Computed values

The point defect Sr(Hf) in scheelite-type hafnium germanate (1 in 4) was studied in PBEsol, where its net magnetic moment of the simulation cell (spin only) equals 2 μB and its highest spin moment of any atom equals 0.217 μB.
Sn₂SrCs₂Se₄ (C2/m) was studied in LDA (remark: doubtful: it includes the strain energy of another functional's geometry), where its enthalpy of formation equals -1.09 eV atom⁻¹.
Sr substituting for Ca (14-fold site) in Ca5MgGa2 (Fmmm) (1 in 20) was studied in PBEsol, where its density of states within about 0.4 eV of the Fermi energy equals 0.915 states/eV per atom.
The point defect V(Se)× in Pu₄SeS₃ (Pm-3m) (32-atom cell, from the pure elements) was studied in MACE-MPA-0 (machine-learned potential), where its defect formation enthalpy ΔHf equals 4.17 eV.